At the transition-state theory with Eckart tunneling on ωB97M-V//ωB97X-D3(BJ) level, the gas-phase oxygen atom transfer reaction CuCl + N₂O → CuOCl + N₂ (remark: this method missed its lab check on rates; spin-contaminated; needs a change of spin, so may be far slower) shows a decadic logarithm of the infinite-pressure rate coefficient in cm³ s⁻¹ molecule⁻¹ for the singlet route at 100 °C of -25.4, a decadic logarithm of the infinite-pressure rate coefficient in cm³ s⁻¹ molecule⁻¹ for the singlet route at 200 °C of -22.6, a decadic logarithm of the infinite-pressure rate coefficient in cm³ s⁻¹ molecule⁻¹ for the singlet route at 300 °C of -20.7 and a decadic logarithm of the infinite-pressure rate coefficient in cm³ s⁻¹ molecule⁻¹ for the singlet route at 400 °C of -19.3.